[r2SCAN meta-GGA] orthorhombic lanthanum nickel palladium silicide (La3Ni2Pd2Si4) [Immm, orthorhombic]: optical dielectric constant (real part, 633 nm) = -1.2, dielectric loss factor ε″ at 633 nm wavelength = 11
[r2SCAN meta-GGA] rhombohedral magnesium tantalum niobium nitride (Mg4Ta3NbN8) [R-3m, rhombohedral]: optical dielectric constant (real part, 633 nm) = 0.48, dielectric loss factor ε″ at 633 nm wavelength = 0.72
[r2SCAN meta-GGA] ScHfAu6 [Pmm2]: optical dielectric constant (real part, 633 nm) = 0.02, dielectric loss factor ε″ at 633 nm wavelength = 15
[r2SCAN meta-GGA] hexagonal magnesium iridium boride (MgIr3B) [P-62m, hexagonal]: optical dielectric constant (real part, 633 nm) = 3.7, dielectric loss factor ε″ at 633 nm wavelength = 24
[r2SCAN meta-GGA] tetragonal Ag-In-Bi compound AgIn12Bi3 [P4/mmm, tetragonal]: optical dielectric constant (real part, 633 nm) = -32, dielectric loss factor ε″ at 633 nm wavelength = 22
[r2SCAN meta-GGA] monoclinic Sc6ZnP2Se3 [C2/m, monoclinic]: optical dielectric constant (real part, 633 nm) = 1.3, dielectric loss factor ε″ at 633 nm wavelength = 7.5
[r2SCAN+rVV10] monoclinic ordered Ba0.5Sr2.5Bi2 [C2/m, monoclinic]: optical dielectric constant (real part, 633 nm) = 12, dielectric loss factor ε″ at 633 nm wavelength = 7.7
[r2SCAN meta-GGA] tetragonal Er-Ga compound ErGa6 [P4/nbm, tetragonal]: optical dielectric constant (real part, 633 nm) = -2.1, dielectric loss factor ε″ at 633 nm wavelength = 38
[r2SCAN meta-GGA] tetragonal Ti-W-Sn compound Ti2WSn [P4/mmm, tetragonal]: optical dielectric constant (real part, 633 nm) = 5.4, dielectric loss factor ε″ at 633 nm wavelength = 28
[r2SCAN meta-GGA] tetragonal Ba-Y-Sn compound BaYSn2 [P4/mmm, tetragonal]: optical dielectric constant (real part, 633 nm) = 6.4, dielectric loss factor ε″ at 633 nm wavelength = 17
[r2SCAN meta-GGA] orthorhombic La-Au-Ga compound LaAuGa3 [Cmcm, orthorhombic]: optical dielectric constant (real part, 633 nm) = -2.3, dielectric loss factor ε″ at 633 nm wavelength = 24
[r2SCAN meta-GGA] cubic Nd-Pt-In compound NdPt4In [F-43m, cubic]: optical dielectric constant (real part, 633 nm) = 7.6, dielectric loss factor ε″ at 633 nm wavelength = 28